Computed values

1. CsTbS<sub>2</sub> (space group R-3m): HSE06 (remark: 4f levels left out) computed least direct gap 3.51 eV
2. GaSBr (space group P6<sub>3</sub>): PBE computed least direct gap 3.01 eV
3. Rb<sub>3</sub>Ca<sub>2</sub>Br<sub>6</sub>F (space group I4/mmm): HSE06 computed least direct gap 5.53 eV
4. NaZn<sub>2</sub>InSe<sub>4</sub> (space group I-4): r²SCAN computed least direct gap 1.42 eV